Calculated properties

r2SCAN+SOC gives Ti2TaMo3 in Cmmm a DOS within ~0.2 eV of EF of 1.456 states/eV per atom.
r2SCAN-L gives Si2TiW2Zr in P4mm a DOS within ~0.2 eV of EF of 0.650 states/eV per atom.
GGA-PBEsol predicts that YScIn2N4 in Cmmm has a DOS within ~0.2 eV of EF of 0.037 states/eV per atom.
HSE predicts that Au2Ta in P6_3/mmc has a DOS within ~0.2 eV of EF of 0.500 states/eV per atom, a VRH shear modulus G of 50.64 GPa, a Hill-averaged Young's modulus of 140.2 GPa, an elastic stiffness c11 of 292.5 GPa, an elastic stiffness c12 of 196.1 GPa and an elastic stiffness c13 of 130.0 GPa.
HSE gives BaMgPt4 in F-43m a DOS within ~0.2 eV of EF of 0.719 states/eV per atom, a VRH shear modulus G of 34.77 GPa, a Hill-averaged Young's modulus of 96.01 GPa, an elastic stiffness c11 of 189.2 GPa, an elastic stiffness c12 of 106.4 GPa and an elastic stiffness c44 of 30.95 GPa.
LDA gives BiCs2O6Ta in Fm-3m a DOS within ~0.2 eV of EF of 0.490 states/eV per atom.
GGA-PBEsol predicts that Sc2S in P-3m1 has a DOS within ~0.2 eV of EF of 0.953 states/eV per atom and a mean Fermi speed of 2.222 10⁵ m/s.
TPSS gives Nb4Si4TaTi in P4/m (ε_biax = +0.5% in the (001) plane) a DOS within ~0.2 eV of EF of 0.554 states/eV per atom.
GGA-PBEsol gives B2 MnPd in Pm-3m (-2% biaxial strain in the (110) plane) (remark: not the ground state) a DOS within ~0.2 eV of EF of 0.579 states/eV per atom, a spin polarization P close to the Fermi level of -55.75 %, a highest spin moment of any atom of 3.907 μB and a mean in-plane normal stress in the tension-positive convention of -5.475 GPa. In the lab, unstrained MnPd (P4/mmm) shows an ordered moment of 4.4 μB (for Mn, neutron diffraction).
r²SCAN gives Ge2Si2VW in Amm2 a DOS within ~0.2 eV of EF of 0.329 states/eV per atom, a free-carrier plasma energy averaged over all directions of 3.790 eV and a ⟨ρλ⟩ (orientational average) of 17.09 10⁻¹⁶ Ω m².
HSE predicts that SbZr3 in Pmmn has a DOS within ~0.2 eV of EF of 0.730 states/eV per atom.
GGA-PBEsol predicts that C2LaNY2 in P-3m1 (ε_biax = -1% in the (0001) plane) has a DOS within ~0.2 eV of EF of 1.096 states/eV per atom, an elastic strain energy of 2.448 meV per atom and a mean in-plane normal stress in the tension-positive convention of -2.420 GPa.
r²SCAN gives Pd3Pt in Cmmm a DOS within ~0.2 eV of EF of 1.902 states/eV per atom, a mean Fermi speed of 2.717 10⁵ m/s, a free-carrier plasma energy averaged over all directions of 6.950 eV and a ⟨ρλ⟩ (orientational average) of 4.910 10⁻¹⁶ Ω m².
MS-B86bl gives ordered Al0.5In0.5Sc in Pmmm a DOS within ~0.2 eV of EF of 0.834 states/eV per atom and a mean Fermi speed of 2.906 10⁵ m/s.
r²SCAN predicts that Ge2Pt4Zn in P4/mmm has a DOS within ~0.2 eV of EF of 0.289 states/eV per atom.
MS0 gives β-W-type InNb3 (at 6 GPa) a DOS within ~0.2 eV of EF of 1.378 states/eV per atom.
r²SCAN predicts that Er2BiTe in R-3m has a DOS within ~0.2 eV of EF of 1.656 states/eV per atom, a mean Fermi speed of 1.038 10⁵ m/s, a spin polarization P close to the Fermi level of -88.88 % and a highest spin moment of any atom of 2.617 μB.
LDA predicts that BiNi6V in P4/mmm (under biaxial strain of -3% in the (001) plane, other dimensions fixed) (remark: doubtful: the average over energy may be far from the value at the Fermi level itself, and can even change the other way) has a DOS within ~0.2 eV of EF of 0.757 states/eV per atom.
GGA-PBEsol predicts that Mo5Ru3 in Cmmm has a DOS within ~0.2 eV of EF of 1.043 states/eV per atom.
vdW-DF3-opt2 predicts that CaHfGa in P4/nmm has a DOS within ~0.2 eV of EF of 0.771 states/eV per atom.
GGA-PBEsol gives GeTiV in I4/mmm a DOS within ~0.2 eV of EF of 0.565 states/eV per atom, a VRH shear modulus G of 63.72 GPa, a Hill-averaged Young's modulus of 169.2 GPa, an elastic stiffness c11 of 198.1 GPa, an elastic stiffness c12 of 176.3 GPa and an elastic stiffness c13 of 100.0 GPa.
r²SCAN gives ZnSiAs2 in R3m (at 4.5 GPa) a DOS within ~0.2 eV of EF of 0.098 states/eV per atom.
GGA-PBEsol gives Co2GaY3 in P4/mmm a DOS within ~0.2 eV of EF of 0.545 states/eV per atom, a VRH shear modulus G of 37.26 GPa, a Hill-averaged Young's modulus of 97.28 GPa, an elastic stiffness c11 of 140.3 GPa, an elastic stiffness c12 of 51.01 GPa and an elastic stiffness c13 of 65.17 GPa.
LDA predicts that Heusler AlRu2Ta in Fm-3m has a DOS within ~0.2 eV of EF of 0.043 states/eV per atom.